Simulation summary

crystal; space group; system; theory; remark; surface energy [J/m²]; measured
Pt2GeSi; Pmma; (100) surface, 9.8 Å film; optB88-vdW; doubtful: it includes the strain energy of another functional's geometry; 0.6; -
ferroelectric orthorhombic zirconium(IV) oxide(100) slab; -; 10.5 Å thick film; rSCAN; doubtful: it includes the strain energy of another functional's geometry; 1.5; ZrO2 (amorphous): mean surface energy 0.7 J/m² (surface enthalpy, derived from experimental data)
α-cristobalite silicon(IV) oxide(100) slab; P4₁2₁2; 7.6 Å thick film; Tersoff (force field); -; 1.3; SiO2 (phase not stated): mean surface energy 0.287 J/m²
hexagonal SnMn₃(0001) slab; P6₃/mmc; 6.4 Å thick film; DFT (r2SCAN); doubtful: it includes the strain energy of another functional's geometry; 1.1; -